Computed values

amorphous 47.3MgO-21.2Al2O3-31.5SiO2 (mol%) / DFT-r2SCAN (remark: a learned potential made the glass) / DC dielectric constant: 7.597